When the neutral S vacancy (site 1 of 5) in trigonal S5 Se3 Sn3 Ti1 (P3m1) (supercell of 36 atoms) is calculated with PBE+D3(BJ), the calculated largest eigenvalue gap in the neighborhood of the Fermi level is 0.241 eV and the calculated energy of the lowest unoccupied state relative to the highest occupied state is 0.241 eV.

We ran DFT (LDA) on Ag3Pb (Fm-3m) and found that its atomic volume is 18.8 Å3/atom.

We ran DFT-PBE on the (101) surface of L10 NiFe (P4/mmm) (8.2 Å film) and found that its magnetic moment per atom is 1.69 μB/atom.

We ran DFT-r2SCAN on monoclinic Hg1 Mg3 S4 Se2 Zn2 (Cm) and found that its orientationally averaged effective hole mass (harmonic average) is 0.543 m_e and its energy relative to the composition-weighted average of HgZn5S4Se2 and HgMg5S4Se2 in their Cm forms is 12.00 meV per atom.

When NbVO4 (I41md) is calculated with DFT-r2SCAN (remark: doubtful: it includes the strain energy of another functional's geometry), the heat of formation is -2.81 eV atom⁻¹.

When TiNbAlC (P63mc) is calculated with DFT-r2SCAN (remark: doubtful: it includes the strain energy of another functional's geometry), the heat of formation is -0.75 eV atom⁻¹.

When rhombohedral Bi2 Ge1 Te4 (R3m) is calculated with PBE0, the calculated largest eigenvalue gap in the neighborhood of the Fermi level is 1.104 eV and the calculated energy of the lowest unoccupied state relative to the highest occupied state is 1.104 eV. Experiment gives Bi2 Ge1 Te4 (trigonal, R-3m) a band gap of 0.19 eV.

When the neutral S vacancy in hexagonal Pb1 S2 Ta1 (P6_3/mmc) (32-atom host supercell, chemical potentials taken from the elemental phases) is calculated with DFT-PBE (remark: doubtful: it includes the strain energy of another functional's geometry), the formation enthalpy is 2.91 eV.